Simulation summary

rhombohedral S (#148), at 1.5 GPa; r2SCAN+D3(BJ) (remark: doubtful); average electron effective mass 0.79 m_e
triclinic C4H5N3O2 (#1); EV93 (remark: doubtful); average electron effective mass 3.34 m_e
MgCdZn2O4 (I-4m2); PBEsol+U; average electron effective mass 0.19 m_e
KAsHf2O6 (Amm2), at 6 GPa; TPSS; average electron effective mass 1.15 m_e
monoclinic C8H4Cl2N2 (#15), at 2 GPa; HSE06+D3(BJ); average electron effective mass 2.67 m_e
cubic C4H12Br4FeP (#216), at 1.5 GPa; HISS (remark: doubtful); average electron effective mass 1.81 m_e
monoclinic C7H7NO2S4 (#14), at 2 GPa; MGGAC (remark: doubtful); average electron effective mass 2.93 m_e
Na4LiI5 (R-3m), -1% biaxial strain in the (11-20) plane; PBEsol; average electron effective mass 0.26 m_e
orthorhombic GeS (Pnma); r2SCAN+rVV10; average electron effective mass 0.29 m_e
SO2Cl2 (Fdd2); r2SCAN+rVV10 (remark: doubtful); average electron effective mass 1.87 m_e
monoclinic SbCl5 (#14), at 2 GPa; HISS (remark: doubtful); average electron effective mass 2.37 m_e
C3H5NSe2 (P-1); LDA (remark: doubtful); average electron effective mass 2.97 m_e